First-principles data

| Crystal | Case | Theory | Remark | E_fin relative to the neutral passivated site and a separate hole at the Si₀.₇₅Ge₀.₂₅ VBM [eV] |
|---|---|---|---|---|
| threefold-coordinated Si atom bonded to two Ge and one O close to the interface between a HfO₂/SiO₂ bilayer and Si₀.₇₅Ge₀.₂₅(001) epitaxially strained to Si | 0.4 Å into the Si0.75Ge0.25 from interface 4, the lower (001) face of Si0.75Ge0.25 against SiO2, total charge +1, reaction: Si-H → bare Si + H on a nearby anion | r²SCAN | one path at one site in one model; the products have a lower arrangement; the same calculation in HSE06 missed its lab check | 2.65 |